Simulation summary

Q: What does LAK on r²SCAN geometries give for an In atom (neighbours O at 2.10, 2.11, 2.12, 2.14 and 2.23 Å; nearest metal Ga at 2.94 Å; 2.54 Å from the defect) at an O vacancy (charge +1; the missing O was bonded to 2 In, 1 Ga and 1 Zn; nearest metals Ga at 1.7 Å, Zn at 2.0 Å, In at 2.5 Å, In at 2.9 Å and Ga at 3.2 Å) in underdense amorphous InGaZnO$_4$ of density 5.53 g/cm³ (remark: not checked against measurements; a learned potential made the glass; the isotropic part lacks core polarization; this form is never the stable one in HSE06)?
A: The isotropic ¹¹⁵In hyperfine coupling is 63.0 MHz, the principal ¹¹⁵In hyperfine value (smallest in size) is 53.0 MHz, the principal ¹¹⁵In hyperfine value (middle in size) is 55.0 MHz and the principal ¹¹⁵In hyperfine value (largest in size) is 80.0 MHz.

Task: estimate the RPBE-D3//r²SCAN+rVV10 result for N$_2$ adsorbed on α-cristobalite SiO$_2$(101) with a mixed termination of 2.4 trimethylsiloxy and 2.4 OH nm⁻² (coverage 0.61 per nm², intact) (remark: not checked against measurements; one of several forms of this termination).
Answer: adsorption energy (negative if bound) -0.19 eV